Simulation summary

Cd4TeS3 (space group Pmn21), (100) surface
functional: r²SCAN+rVV10
surface energy: 0.47 J/m²

Bi2Ge3Se6 (space group No. 160), (0001) surface
functional: r²SCAN+rVV10
surface energy: 0.17 J/m²

FeCoB (space group Ima2), (121) surface
functional: r2SCAN meta-GGA
surface energy: 2.61 J/m²

pyrochlore lanthanum dititanate, (110) surface
functional: r2SCAN meta-GGA
surface energy: 1.38 J/m²

Co4GaGe3 (space group No. 146), (11-23) surface
functional: r2SCAN meta-GGA
surface energy: 1.59 J/m²

InMg2N4Sb (space group No. 31), (010) surface
functional: r2SCAN meta-GGA
surface energy: 1.21 J/m²

mullite-type Al5BO9, (021) surface
functional: r²SCAN+rVV10
remark: may be polar
surface energy: 1.57 J/m²

CsGd2CuTe4 (space group C2/m), (10-1) surface
functional: r2SCAN meta-GGA
remark: perhaps lowered by a distortion
surface energy: 0.42 J/m²

CaGaGeH (space group No. 156), (0001) surface
functional: r2SCAN meta-GGA
surface energy: 0.66 J/m²

Au2ClI3 (space group No. 2), (10-1) surface
functional: r²SCAN+rVV10
surface energy: 0.21 J/m²

BiSbTe4Tl2 (space group No. 10), (101) surface
functional: r²SCAN+rVV10
surface energy: 0.37 J/m²

AlHoPd (space group No. 189), (11-21) surface
functional: r2SCAN meta-GGA
surface energy: 1.32 J/m²